First-principles data

Compound, Symmetry, Case, Method, Remark, Result
wurtzite AlN, P6_3mc, "interstitial Al (Al_i), charge +1, Cs symmetry, local vibrational mode: the only one, mostly of atoms other than the defect's Al", RPBE at r2SCAN's lattice, may lie within the host's longitudinal optical band, harmonic wavenumber (72-site cell) 883 cm-1
the gas-phase dissociative electron attachment e⁻ + Co(O)H → CoO + H⁻, -, -, ωB97M-V//ωB97X-D3(BJ), not checked against measurements; the double hybrid and the other functionals disagree, thermochemical threshold energy at 0 K 1.66 eV
the gas-phase ion-pair formation e⁻ + C2H6 → CH3⁺ + CH3⁻ + e⁻, -, parent molecule: ethane, r2SCAN-D4//ωB97X-D3(BJ), not checked against measurements, thermochemical threshold energy at 0 K 13.74 eV
fluorine interstitial (F_i) in a-In-Ga-Zn-O with In:Ga:Zn = 4:2:3, -, "at a site where it rests at charge -1 as a fluoride ion, with F bonded to Zn at 2.00 Å, In at 2.24 Å, In at 2.25 Å, Fermi level at the conduction band minimum, against ½F2", r²SCAN, a learned potential made the glass; not checked against measurements; one site in one model, formation energy (charge -1) -2.83 eV
Si vacancy on Si-terminated fluorite CoSi2(311), -, "ideal cut, lowest-energy termination", r2SCAN + transition-state theory with r2SCAN vibrations, this method missed its lab check on pure metals' adatoms; the vibrations may not be converged with the k-points; this ideal face wouldn't be stable in equilibrium, "log10 of the defect's own diffusion coefficient in cm²/s at 300 °C (along [0-11]) -7.4; log10 of the surface mass-transport diffusivity δD in cm³/s at 100 °C (along [0-11], stoichiometric crystal) -23.1; log10 of the surface mass-transport diffusivity δD in cm³/s at 300 °C (along [0-11], stoichiometric crystal) -19.1; log10 of the surface mass-transport diffusivity δD in cm³/s at 400 °C (along [0-11], stoichiometric crystal) -18.0"
gaseous CdO, -, name: cadmium monoxide, binary-encounter-Bethe (BEB) theory on Hartree-Fock orbitals with an ωB97M-V threshold, not checked against measurements; spin-contaminated, total electron-impact ionization cross section at 10 eV 0.204 Å²; total electron-impact ionization cross section at 12 eV 0.484 Å²; total electron-impact ionization cross section at 15 eV 1.12 Å²; total electron-impact ionization cross section at 20 eV 2.06 Å²; total electron-impact ionization cross section at 30 eV 3.61 Å²; total electron-impact ionization cross section at 50 eV 5.10 Å²
zinc-blende GaAs, F-43m, "Cd on Ga's site, charge -1", PBEsol, -, distance from Cd to As (the 4 nearest As) 2.56 Å; stretching force constant between Cd and As (the 4 nearest As) 5.7 eV/Å²
pair of neutral Cr and Ba atoms in vacuum, -, "lowest electronic state found, relative to the separate atoms", scalar-relativistic PBE0, not checked against measurements, interaction energy (2.2 Å apart) 1.293 eV; interaction energy (2.4 Å apart) 0.625 eV; interaction energy (2.6 Å apart) 0.225 eV; interaction energy (2.8 Å apart) -0.206 eV
GaP, F-43m, "Mn_Ga at the P core of the 30° Shockley partial dislocation, Burgers vector 1/6⟨112⟩, line along ⟨110⟩, glide plane (111), core structure: glide set, with its core atoms paired along the line, one defect per 15.4 Å of line", r²SCAN, -, "distance from Mn to its nearest atom (in the bulk, charge -1) 2.4 Å; Löwdin charge of Mn (in the bulk, charge -1) 1.06 e; Hirshfeld moment of Mn (in the bulk, charge -1) 4.25 μB"
amorphous indium gallium zinc oxide with an atomic ratio of In:Ga:Zn = 4:1:1, -, "In atom (bonded to 5 O at 2.13 to 2.17 Å), defect-free, quenched sample 1", r²SCAN, "such values missed their lab check, which had only other elements; a learned potential made the glass", quadrupole coupling C_Q of ¹¹⁵In 212 MHz; field-gradient asymmetry η 0.39
the reaction Si(CH3)2(OC(CH3)(CHC(CH3)(O)))* → acac* + Si(CH3)2* on Ir(111), -, acac: acetylacetonate, harmonic transition-state theory on RPBE//rev-vdW-DF2, -, "log10 of the forward rate constant in s⁻¹ (200 °C) 6.0; log10 of the forward rate constant in s⁻¹ (300 °C) 7.2; log10 of the forward rate constant in s⁻¹ (400 °C) 8.1; log10 of the backward rate constant in s⁻¹ (300 °C, per site at unit coverages) 6.5"
polar orthorhombic ZrO2 (space group 29) with cation-site La at 12.5% and compensating O vacancies on 3.12% of the O sublattice, -, "(001) film at +2% biaxial strain, one quasi-random Zr28La4O62 cell, single domain, axis 1 the long one and 3 along the polarization as counted from fluorite", r2SCAN+rVV10, not checked against measurements; the polar phase is strongly distorted, elastic constant C11 204 GPa; elastic constant C22 325 GPa; elastic constant C33 322 GPa; elastic constant C23 115 GPa; elastic constant C13 65 GPa; elastic constant C12 58 GPa
atomic P adsorbed on Ru(10-15), -, -, optB88-vdW//rev-vdW-DF2, the same calculation in rev-vdW-DF2 missed its lab check, formation energy (against PH3(g) and H2(g)) -2.83 eV
anatase TiO2, I41/amd, "Ge on Ti's site, charge +1, spin 1/2, about Cs symmetry, nucleus: O with 1 Ge at 1.97 Å and 2 Ti at 2.09 to 2.30 Å, with the most spin", DD-PBE0 on HSE06 geometries, -, isotropic ¹⁷O hyperfine coupling a -43.8 MHz; axial ¹⁷O hyperfine coupling b (A∥ = a + 2b) -123 MHz; quadrupole coupling eQVzz/h of ¹⁷O -12.6 MHz; net spin on the atom (in its Voronoi cell) 0.826 electrons
one Ti atom on free-standing monolayer h-BN with a four-atom hole (one N and its three neighbours), -, -, RPBE on r2SCAN+rVV10 geometries, the same calculation in r2SCAN+rVV10 missed its lab check, "binding energy (at its deepest site, against the free atom, positive if bound) 10.05 eV; energy relative to an adatom on the pristine sheet (at its deepest site) -9.68 eV"
pair of neutral Br and W atoms in vacuum, -, "lowest electronic state found, spin-unrestricted", scalar-relativistic r2SCAN, -, net number of unpaired spins (1.4 Å apart) 1; net number of unpaired spins (1.5 Å apart) 1; net number of unpaired spins (1.6 Å apart) 3; net number of unpaired spins (1.8 Å apart) 5; net number of unpaired spins (2 Å apart) 5; net number of unpaired spins (2.2 Å apart) 5